Calculated properties

HSE run on Sr3GaBi (C2/m) finished: calculated band gap E_g = 0.00 eV
HSE run on BiCuO2 (P63/mmc) finished: calculated band gap E_g = 1.48 eV
r²SCAN run on Sr8CuAu2 (C2/m) finished: calculated band gap E_g = 0.00 eV
HSE run on AgCu2TeO6 (C2/c) finished: calculated band gap E_g = 1.75 eV
HSE run on EuAu5Ga (I-4m2) finished: calculated band gap E_g = 0.00 eV
HSE run on PdTeSe (P21/m) finished: calculated band gap E_g = 0.00 eV
HSE run on CaAgTaS4 (Cmcm) finished: calculated band gap E_g = 2.76 eV
HSE run on C6H8N4O2 (P21/c) finished: calculated band gap E_g = 1.20 eV
HSE run on ScSbO4 (Cmmm) finished: calculated band gap E_g = 3.46 eV
HSE run on La4Sb2N2S (C2/m) finished: calculated band gap E_g = 0.00 eV
HSE run on Ba2CePuO6 (P21/c) finished: calculated band gap E_g = 3.00 eV
HSE run on MgCdS2 (Cm) finished: calculated band gap E_g = 3.12 eV